Q: What does r2SCAN meta-GGA give for hexagonal CoNiP in P-62m?
A: The plasma frequency is 2.05 eV, the rms band velocity at the Fermi level is 2.44 ×10⁵ m/s, the electrical resistivity times electron MFP is 32.0 ×10⁻¹⁶ Ω m², the smallest principal plasma frequency is 2.05 eV, the largest principal plasma frequency is 2.06 eV and the ρ × λ (best axis) is 26.2 ×10⁻¹⁶ Ω m².